Calculated properties

Mg₂CdZnSe₄ (space group I-42m) | r2SCAN+rVV10 | m_h* (ab plane) 0.95 m₀ | c-axis hole mass m_h,c 1.0 m₀
ammonium hexachloropalladate (space group P2₁/c) | r2SCAN+rVV10 | effective hole mass parallel to a 1.4 m₀ | m_h* (∥ b) 1.4 m₀ | hole effective mass perpendicular to the ab plane 36 m₀
epsilon-magnesium hydroxyphosphate | r2SCAN | m_h* (∥ b) 7.3 m₀ | effective hole mass parallel to a 9.8 m₀ | c-axis hole mass m_h,c 45 m₀
Mg3NpZr2N6 (space group C2/m) | r2SCAN | m_h* (∥ b) 2.4 m₀ | c-axis hole mass m_h,c 14 m₀
LaAlO3 (space group P-1) | r2SCAN | effective mass of holes at 16° to the b-axis 4.6 m₀ | m* of holes at 19° from the normal to (001) 8.1 m₀ | m_h* (3° from a*) 25 m₀
CaNb(PO₄)₂ (space group C2/m) | r2SCAN | m_h* (∥ b) 6.0 m₀ | effective hole mass parallel to a 30 m₀
SiBPN₄ (space group R3) | r2SCAN | m_h* (ab plane) 1.9 m₀ | c-axis hole mass m_h,c 0.75 m₀
RbTlNiCl₆ (space group P312) | r2SCAN+U+rVV10 | m_h* (ab plane) 5.4 m₀
FrAuH3 (space group I4/mmm) | r2SCAN | m_h* (ab plane) 0.59 m₀ | c-axis hole mass m_h,c 6.1 m₀
K₂Os₃WO₁₂ (space group Cm) | r2SCAN | m_h* (∥ b) 1.1 m₀ | m_h* (14° from a*) 7.5 m₀ | hole effective mass m_h* at 14° from [001] 22 m₀
Na2Ni3(PO4)2(OH)2 (space group C2/m) | r2SCAN+U | c-axis hole mass m_h,c 4.5 m₀ | m_h* (∥ b) 15 m₀ | hole effective mass perpendicular to the bc plane 43 m₀
Li₂CaRuCl₈ (space group P-1) | r2SCAN+rVV10 | c-axis hole mass m_h,c 2.2 m₀ | hole effective mass m_h* at 13° from the b* axis 15 m₀
Bi2CoTiO6 (space group P21/c) | r2SCAN+U | m_h* (5° from a*) 1.2 m₀ | m_h* (∥ b) 2.3 m₀ | hole effective mass m_h* at 5° from [001] 3.0 m₀
C₁₀H₁₀N₂O₇S₂Zn₂ (space group C2/c) | r2SCAN+rVV10 | m_h* (∥ b) 3.8 m₀ | effective mass of holes at an angle of 2° to [101] 7.7 m₀ | effective mass of holes at an angle of 11° to [10−1] 45 m₀
alpha-AlF3 (space group R-3c) | r2SCAN | m_h* (ab plane) 6.7 m₀ | c-axis hole mass m_h,c 4.1 m₀
Cs₂NbO₄H (space group Cmc2₁) | r2SCAN | effective hole mass parallel to a 11 m₀ | c-axis hole mass m_h,c 15 m₀ | m_h* (∥ b) 25 m₀
MgMnO2 (space group P21/m) | r2SCAN+U | m_h* (∥ b) 1.9 m₀ | effective mass of holes at an angle of 10° to [10−1] 7.4 m₀ | effective mass of holes at an angle of 10° to [101] 24 m₀
Na₃H₂Cl (space group P-3m1) | r2SCAN | m_h* (ab plane) 2.9 m₀ | c-axis hole mass m_h,c 12 m₀
AgPF6 (space group R-3m) | r2SCAN+rVV10 | m_h* (ab plane) 15 m₀ | c-axis hole mass m_h,c 20 m₀
Pr(HF)(BF4)2F (space group P21/m) | r2SCAN | m_h* (∥ b) 1.9 m₀
Ba₂AuP (space group R3m) | r2SCAN+rVV10 | m_h* (ab plane) 6.2 m₀ | c-axis hole mass m_h,c 4.5 m₀
SrLaAuTe₂S (space group Cmcm) | r2SCAN+rVV10 | effective hole mass parallel to a 0.47 m₀ | m_h* (∥ b) 0.65 m₀ | c-axis hole mass m_h,c 1.5 m₀
C11H9Cl2N3O (space group P-1) | r2SCAN+rVV10 | m* of holes at 15° from the normal to (001) 4.2 m₀ | hole effective mass m_h* at 21° from the b* axis 9.4 m₀ | effective hole mass along a direction 4° from the a axis 37 m₀
C₆H₉Cl₃O₃ (space group P2₁) | r2SCAN+rVV10 | m_h* (∥ b) 9.9 m₀ | effective hole mass along a direction 11° from the a axis 39 m₀
C₁₆H₁₂Cu₂HgI₄N₂S (space group C2/c) | r2SCAN+rVV10 | m* of holes at 13° from the normal to (001) 13 m₀ | effective hole mass along a direction 13° from the a axis 24 m₀ | m_h* (∥ b) 42 m₀
CeHBr₂ (space group R3m) | r2SCAN+rVV10 | m_h* (ab plane) 34 m₀
CaGdCuSeS₂ (space group Cmcm) | r2SCAN | effective hole mass parallel to a 0.62 m₀ | c-axis hole mass m_h,c 1.2 m₀ | m_h* (∥ b) 12 m₀
Zn₂I₃Br (space group Pmm2) | r2SCAN+rVV10 | effective hole mass parallel to a 0.40 m₀ | m_h* (∥ b) 10 m₀ | c-axis hole mass m_h,c 16 m₀
Tl2MgF4 (space group I4/mmm) | r2SCAN | m_h* (ab plane) 0.93 m₀ | c-axis hole mass m_h,c 15 m₀
olivine-type Mg₂SiS₄ (space group Pnma) | r2SCAN | m_h* (∥ b) 0.85 m₀ | effective hole mass parallel to a 0.95 m₀ | c-axis hole mass m_h,c 2.1 m₀
Ca₂MgMoO₆ (space group C2/m) | r2SCAN | c-axis hole mass m_h,c 1.5 m₀ | m_h* (∥ b) 1.6 m₀ | hole effective mass perpendicular to the bc plane 14 m₀
Cs₄ThO₄ (space group C2/m) | r2SCAN+rVV10 | m* of holes at 13° from the normal to (001) 0.94 m₀ | m_h* (∥ b) 12 m₀ | effective hole mass along a direction 13° from the a axis 34 m₀